Simulation summary

Al5As4Sb (I-4m2) was studied in HSE06 (remark: doubtful), where its average electron effective mass equals 0.34 mₑ.
trigonal BaTlO₆I (P312, #149) was studied in OFR2, where its average electron effective mass equals 0.46 mₑ.
Within r²SCAN, cubic HfRhBi (F-43m, #216) is found to have an average electron effective mass of 0.16 mₑ.
tetragonal YIn₂AlN₄ (I-4, #82) was studied in LDA, where its average electron effective mass equals 0.27 mₑ.
monoclinic SbNS (P2₁/c, #14) was studied in rVV10, where its average electron effective mass equals 0.63 mₑ.
monoclinic ordered BeSn₀.₅Ge₀.₅PAs (C2, #5) was studied in GGA-PBEsol, where its average electron effective mass equals 0.31 mₑ.
Ba2Sr2P2O (I4/mmm) was studied in SCAN, where its average electron effective mass equals 0.27 mₑ.
Within r²SCAN, BaPbSe2 (R-3m) is found to have an average electron effective mass of 0.26 mₑ.
Within r²SCAN, trigonal AuAlS₂ (P3m1, #156) (remark: doubtful) is found to have an average electron effective mass of 0.20 mₑ.
monoclinic CsK₂TlF₄ (Cm, #8) was studied in r2SCAN-L, where its average electron effective mass equals 0.91 mₑ.
Within HSE06, trigonal Bi₄S₃OCl₄ (P3m1, #156) (remark: doubtful) is found to have an average electron effective mass of 0.92 mₑ.
Within GGA-PBEsol, ZnB2O4 (Cccm) is found to have an average electron effective mass of 0.53 mₑ.
Within r²SCAN, CaIn2PbI5Br (P1) (remark: doubtful) is found to have an average electron effective mass of 0.78 mₑ.
orthorhombic ordered AlP₀.₂As₀.₄Sb₀.₄ (Imm2, #44) was studied in r²SCAN, where its average electron effective mass equals 0.35 mₑ.
Within HSE06, rhombohedral Pb₃Hg₂SSe₄ (R3m, #160) is found to have an average electron effective mass of 0.14 mₑ.
BaAl2ZrO6 (P-3m1) was studied in r²SCAN, where its average electron effective mass equals 1.74 mₑ.